Simulation summary

| Crystal | Space group | Method | Density of states within about 0.2 eV of the Fermi level [states/eV per atom] |
|---|---|---|---|
| β-magnesium silver antimonide | P4/nmm, tetragonal | rMS-RPBEl | 0.131 |